{"compound": "(001)-oriented monoclinic NSeTa surface", "space_group": "No. 14", "system": "film thickness 11.2 Å", "method": "r2SCAN+rVV10", "theoretical bandgap energy [eV]": 0.29}
{"compound": "AlPt", "system": "(110) thin film, ≈13 Å thick, Al → Ge substitution at the outermost Al sites", "method": "PBE+rVV10L", "workfunction [eV]": 4.58}
{"compound": "(001)-oriented orthorhombic Mo2Ta surface", "space_group": "No. 63", "system": "film thickness 11.2 Å", "method": "GGA-PBEsol", "surface energy per unit area [J m-2]": 3.10}
{"compound": "(001)-oriented monoclinic Te4Ti3 surface", "space_group": "No. 12", "system": "film thickness 6.2 Å", "method": "PET-OMat-S (machine-learned potential)", "surface energy per unit area [J m-2]": 0.61}
{"compound": "ZrLi", "space_group": "P4/nmm", "system": "(100) surface, 9.0 Å film", "method": "LDA", "workfunction [eV]": 3.20}
{"compound": "(100)-oriented orthorhombic SiTi surface", "space_group": "No. 65", "system": "film thickness 5.5 Å", "method": "GGA-PBE", "workfunction [eV]": 3.94}
{"compound": "(010)-oriented orthorhombic Sb2Te3 surface", "space_group": "No. 71", "system": "film thickness 9.4 Å", "method": "PBE+D3(BJ)", "remark": "doubtful: it includes the strain energy of another functional's geometry", "surface energy per unit area [J m-2]": 0.48}
{"compound": "wurtzite InN", "space_group": "P63mc", "system": "(10-10) surface, 9.1 Å film", "method": "GGA-PBE", "electron affinity χ [eV]": 4.67, "measured": "InN (P63mc): electron affinity 5.7 eV"}